Calculations on a surface Zn atom (bonded to 4 O; 1.3 Å below the adsorbate-free surface's top heavy atom; one of 2 alike) beside intact adsorbed SiH2Cl2 on hydroxylated wurtzite ZnO(0001), with 5.6 bridging OH per nm² (coverage 0.92 per nm²) with r²SCAN on r²SCAN+rVV10 geometries (remark: the slab has an unscreened polarization field; at best metastable, as a reacted form is lower; a bond of the surface opens) yield an atoms-in-molecules (AIM) charge on Zn in the ground state of 1.30 e, a QTAIM charge of Zn in the presence of the core hole, including the hole's charge of 1.88 e and a highest minus lowest initial-state Zn 2p3/2 core-level shift (CLS) among like atoms of 0.22 eV.